According to r²SCAN, Mg-Hf co-doped h-BN-like GaN (8.33% Mg, 8.33% Hf of cation sites), constrained to be planar (in-plane lattice fixed to that of wurtzite (0001) at 0% biaxial strain, one Ga$_{40}$Mg$_{4}$Hf$_{4}$N$_{48}$ special quasirandom structure) (remark: not checked against measurements) has a unit-cell parameter a of 3.235 Å and a c-axis length of 5.005 Å.
According to r²SCAN, layered hexagonal (held flat) AlN with Sr on 4.17% of the cation sites and Zr on 4.17% of the cation sites (stress-free, one quasi-random Al44Sr2Zr2N48 cell) (remark: not checked against measurements) has a unit-cell parameter a of 3.350 Å and a c-axis length of 4.254 Å.